First-principles data

Formula, System, Theory, Remark, "Negative of the energy of occupied level 7 relative to vacuum, counted from the highest, degenerate levels grouped [eV]", "Negative of the energy of occupied level 8 relative to vacuum, counted from the highest, degenerate levels grouped [eV]", "Negative of the energy of occupied level 9 relative to vacuum, counted from the highest, degenerate levels grouped [eV]", "Negative of the energy of occupied level 10 relative to vacuum, counted from the highest, degenerate levels grouped [eV]", "Negative of the energy of occupied level 11 relative to vacuum, counted from the highest, degenerate levels grouped [eV]", "Negative of the energy of occupied level 12 relative to vacuum, counted from the highest, degenerate levels grouped [eV]"
gaseous TaEtCl4, name: tetrachloro(ethyl)tantalum, G0W0@ωB97X-D3(BJ)//ωB97X-D3(BJ), not checked against measurements, 13.0, 13.4, 13.4, 13.8, 13.8, 14.1
gaseous Nb(OEt)2, name: diethoxoniobium, G0W0@ωB97X-D3(BJ)//ωB97X-D3(BJ), not checked against measurements, 13.6, 14.1, 14.5, 15.3, 16.0, 16.3